Simulation summary

* tetragonal Nb4N3, Au-for-Nb substitution (AuNb) (5-fold site), 1-in-20 replacement: GGA-PBEsol substitution energy 3.8 eV